Calculated properties

| crystal | space group | case | method | remark | result |
|---|---|---|---|---|---|
| Sb₂SiTe₄ | R3̄m, No. 166 | - | r2SCAN+rVV10 | - | hull distance 110 meV/atom; cohesive energy 2.94 eV per atom; ρ_calc 6.12 g/cc; spin-orbit-corrected formation energy per atom -0.011 eV per atom |
| InNi₂O₆Sb | R3, No. 146 | - | r2SCAN+U and HSE06 | - | elastic stiffness constant C15 -3.3 GPa |
| Ag₆BaF₁₂ | R3̄m, No. 166 | - | DFT (r2SCAN) | - | shortest Ag–F distance 2.14 Å; shortest Ba–F distance 2.76 Å |
| PdSnTb | Pnma, No. 62 | - | DFT (r2SCAN) | - | temperature coefficient of resistivity at room temperature 0.34 % per K; specific electrical resistance at 77 K 8.6 micro-ohm cm; lowest 8 nm nanowire resistivity among the three axes at room temperature 46 micro-ohm cm; 300 K current-weighted mean free path of conduction electrons 5.4 nm; Drude scattering time τ at room temperature 8.6 fs; Wiedemann–Franz electronic thermal conductivity at room temperature 18 W m⁻¹ K⁻¹ |
| TmCuPb | P63mc | - | r2SCAN with spin–orbit coupling | The undoped crystal's own electrons and holes change the coefficient by 10 μV/K or more up to 10²⁰ per cm³ at 300 K, up to 10²¹ at 600 K and up to 10²¹ at 900 K, and the second set's often at heavier doping and lower temperature too. Those values, of which some even have their sign reversed, hang on the overlap, and on giving electrons and holes the same relaxation time. r2SCAN can close a real gap. In the DFT code and without spin-orbit coupling, HSE06 gives these bands no gap | Sa (undoped, 300 K) -14 uV/K; Sa (undoped, 600 K) -26 uV/K; Sa (undoped, 900 K) -34 uV/K; thermoelectric power of the undoped crystal parallel to the c axis at room temperature -14 uV/K; thermoelectric power of the undoped crystal parallel to the c axis at 600 K -25 uV/K; thermoelectric power of the undoped crystal parallel to the c axis at 900 K -30 uV/K |
| As₄GeSiZn₂ | I4̄2m, No. 121 | evaluated at temperature T = 300 K | DFT (r2SCAN) | - | frequency ω at which the normalized cumulative κL reaches 50% 50 cm-1; frequency ω at which the normalized cumulative κL reaches 90% 107 cm-1 |
| AgCu₃ | P4/mmm, No. 123 | - | DFT (r2SCAN) | - | resistivity ρ at 300 K 2 micro-ohm cm |
| LiRaS₃Y | Cmcm, No. 63 | - | DFT (r2SCAN) | - | mean phonon frequency ⟨ω⟩ for Li atoms 385 cm-1; mean phonon frequency ⟨ω⟩ for Ra atoms 63 cm-1; mean phonon frequency ⟨ω⟩ for Y atoms 148 cm-1; mean phonon frequency ⟨ω⟩ for S atoms 212 cm-1 |
| ZnFeF4 | Cmmm | - | r2SCAN+U and HSE06 | - | frequency of the strongest IR mode 287 cm-1; integrated molar absorption coefficient of the strongest IR band 400 km/mol; total IR intensity 1393 km/mol; max. polar LO freq. 538 cm-1 |
| CsO₈P₂Ta | C2/m, No. 12 | hole-type charge carriers | r2SCAN with spin–orbit coupling | The holes are so heavy that they may hop rather than move in bands, which the calculation assumes | 900 K Seebeck coefficient when doped to 1e+18 carriers per cubic centimeter 834 uV/K; 900 K Seebeck coefficient when doped to 1e+19 carriers per cubic centimeter 635 uV/K; 900 K Seebeck coefficient when doped to 1e+20 carriers per cubic centimeter 437 uV/K; 900 K Seebeck coefficient when doped to 1e+21 carriers per cubic centimeter 241 uV/K |
| Al₂Ge₄Sr₃ | C2/m, No. 12 | - | HSE06 with spin–orbit coupling | - | undoped electrical conductivity over relaxation time along the best-conducting direction at room temperature 4.7 ×10¹⁸ per Ω m s; undoped electrical conductivity over relaxation time along the best-conducting direction at 600 K 7.6 ×10¹⁸ per Ω m s; undoped electrical conductivity over relaxation time along the best-conducting direction at 900 K 12 ×10¹⁸ per Ω m s; second-largest principal value of intrinsic σ/τ at room temperature 3.2 ×10¹⁸ per Ω m s; second-largest principal value of intrinsic σ/τ at 600 K 5.6 ×10¹⁸ per Ω m s; second-largest principal value of intrinsic σ/τ at 900 K 8.6 ×10¹⁸ per Ω m s |
| SrMgPd | Pnma | - | DFT (r2SCAN) | - | temperature coefficient of resistivity at room temperature 0.35 % per K; specific electrical resistance at 77 K 2.5 micro-ohm cm; lowest 8 nm nanowire resistivity among the three axes at room temperature 23 micro-ohm cm; 300 K current-weighted mean free path of conduction electrons 15 nm; Drude scattering time τ at room temperature 23 fs; Wiedemann–Franz electronic thermal conductivity at room temperature 53 W m⁻¹ K⁻¹ |